{"formula": "hexagonal TiAuAl", "sg": "P6_3/mmc, No. 194", "case": "biaxial ε∥ = +0.75%, (10-10) plane", "xc": "PBEsol+DMFT", "largest lasting moment of a d shell in the paramagnet [μB]": 0.456, "largest instantaneous moment of a d shell [μB]": 1.712, "mass enhancement of the quasiparticles": 1.363}
{"formula": "tetragonal Ni9ZnSb2", "sg": "I4/mmm, No. 139", "case": "I4/mmm-type order, 67% pairs of dissimilar atoms", "xc": "PBEsol+DMFT", "largest lasting moment of a d shell in the paramagnet [μB]": 0.146, "largest instantaneous moment of a d shell [μB]": 0.985, "mass enhancement of the quasiparticles": 1.644}